r2SCAN run on Ca2AgAl (P2_1/m) finished: interband contribution to ε_2 at 3 eV = 3.4, interband contribution to ε_2 at 5 eV = 3.4
r2SCAN run on MnAl3 (I4/mmm) finished: interband contribution to ε_2 at 3 eV = 20, interband contribution to ε_2 at 5 eV = 11
r2SCAN run on Co4Si5 (P2_1/m) finished: interband contribution to ε_2 at 0.5 eV = 14, interband contribution to ε_2 at 0.75 eV = 9.2, interband contribution to ε_2 at 1 eV = 11, interband contribution to ε_2 at 1.25 eV = 12, interband contribution to ε_2 at 1.5 eV = 17, interband contribution to ε_2 at 2 eV = 17
r2SCAN run on CrFeAs (F-43m) finished: interband contribution to ε_2 at 3 eV = 17, interband contribution to ε_2 at 5 eV = 13
r2SCAN run on Zr6PtO (P-1) finished: interband contribution to ε_2 at 3 eV = 15, interband contribution to ε_2 at 5 eV = 8.7
r2SCAN run on Mg2IrZn (Cmcm) finished: interband contribution to ε_2 at 0.5 eV = 26, interband contribution to ε_2 at 0.75 eV = 21, interband contribution to ε_2 at 1 eV = 25, interband contribution to ε_2 at 1.25 eV = 23, interband contribution to ε_2 at 1.5 eV = 19, interband contribution to ε_2 at 2 eV = 17
r2SCAN run on Ba2YPt4Sn3 (P-4m2) finished: interband contribution to ε_2 at 0.5 eV = 58, interband contribution to ε_2 at 0.75 eV = 42, interband contribution to ε_2 at 1 eV = 23, interband contribution to ε_2 at 1.25 eV = 20, interband contribution to ε_2 at 1.5 eV = 21, interband contribution to ε_2 at 2 eV = 9.7
r2SCAN run on PaReAl2 (P2_1/m) finished: interband contribution to ε_2 at 3 eV = 20, interband contribution to ε_2 at 5 eV = 9.8
r2SCAN run on Ta4Mo3 (C2/m) finished: interband contribution to ε_2 at 0.5 eV = 60, interband contribution to ε_2 at 0.75 eV = 42, interband contribution to ε_2 at 1 eV = 32, interband contribution to ε_2 at 1.25 eV = 34, interband contribution to ε_2 at 1.5 eV = 27, interband contribution to ε_2 at 2 eV = 23
r2SCAN run on NbFe4Sn (F-43m) finished: interband contribution to ε_2 at 0.5 eV = 45, interband contribution to ε_2 at 0.75 eV = 46, interband contribution to ε_2 at 1 eV = 65, interband contribution to ε_2 at 1.25 eV = 46, interband contribution to ε_2 at 1.5 eV = 40, interband contribution to ε_2 at 2 eV = 29
r2SCAN run on Fe2CrAl (P4mm) finished: interband contribution to ε_2 at 3 eV = 16, interband contribution to ε_2 at 5 eV = 8.7
r2SCAN run on ZrNi9Sb2 (P4/mmm) finished: interband contribution to ε_2 at 0.5 eV = 33, interband contribution to ε_2 at 0.75 eV = 59, interband contribution to ε_2 at 1 eV = 44, interband contribution to ε_2 at 1.25 eV = 43, interband contribution to ε_2 at 1.5 eV = 42, interband contribution to ε_2 at 2 eV = 20
r2SCAN run on Ni5Al2 (Cccm) finished: interband contribution to ε_2 at 0.5 eV = 105, interband contribution to ε_2 at 0.75 eV = 62, interband contribution to ε_2 at 1 eV = 46, interband contribution to ε_2 at 1.25 eV = 38, interband contribution to ε_2 at 1.5 eV = 31, interband contribution to ε_2 at 2 eV = 19
r2SCAN run on Li6Sb2S7 (C2/m) finished: interband contribution to ε_2 at 3 eV = 5.7, interband contribution to ε_2 at 5 eV = 6.1
r2SCAN run on NbNi2Ru (P4/mmm) finished: interband contribution to ε_2 at 3 eV = 25, interband contribution to ε_2 at 5 eV = 10
r2SCAN run on Ca5Pt2Bi (I4/mcm) finished: interband contribution to ε_2 at 3 eV = 9.0, interband contribution to ε_2 at 5 eV = 5.8
r2SCAN run on ordered Hf0.75Zr0.25Al2 (P3m1) finished: interband contribution to ε_2 at 3 eV = 21, interband contribution to ε_2 at 5 eV = 10
r2SCAN run on SrCa2Ga2 (P4/mbm) finished: interband contribution to ε_2 at 3 eV = 3.3, interband contribution to ε_2 at 5 eV = 5.3
r2SCAN run on D023 HfAl3 finished: interband contribution to ε_2 at 0.5 eV = 19, interband contribution to ε_2 at 0.75 eV = 20, interband contribution to ε_2 at 1 eV = 29, interband contribution to ε_2 at 1.25 eV = 30, interband contribution to ε_2 at 1.5 eV = 30, interband contribution to ε_2 at 2 eV = 32
r2SCAN run on Ta2Ru5Rh (Pbam) finished: interband contribution to ε_2 at 0.5 eV = 103, interband contribution to ε_2 at 0.75 eV = 60, interband contribution to ε_2 at 1 eV = 51, interband contribution to ε_2 at 1.25 eV = 36, interband contribution to ε_2 at 1.5 eV = 23, interband contribution to ε_2 at 2 eV = 22
r2SCAN run on Sc4Pt2CuAu (R-3m) finished: interband contribution to ε_2 at 3 eV = 4.2, interband contribution to ε_2 at 5 eV = 12
r2SCAN run on Sr4PdPt (P4/mmm) finished: interband contribution to ε_2 at 0.5 eV = 39, interband contribution to ε_2 at 0.75 eV = 30, interband contribution to ε_2 at 1 eV = 27, interband contribution to ε_2 at 1.25 eV = 28, interband contribution to ε_2 at 1.5 eV = 26, interband contribution to ε_2 at 2 eV = 12
r2SCAN run on Sc2Ir5GaB2 (P4/mbm) finished: interband contribution to ε_2 at 3 eV = 15, interband contribution to ε_2 at 5 eV = 13
r2SCAN run on FePdPtAu (P4mm) finished: interband contribution to ε_2 at 3 eV = 13, interband contribution to ε_2 at 5 eV = 5.4